Simulation summary

Within DFT-HSE06, Cs2RbSbF6 [Fm-3m] is found to have a calculated smallest direct gap of 5.270 eV.
Ca2NI [P6_3/mmc] (+3% isotropic strain within the (10-10) plane) was studied in DFT (LDA), where its energy relative to the unstrained cell equals 14.14 meV/atom and its mean in-plane stress, positive in tension equals 3.331 GPa.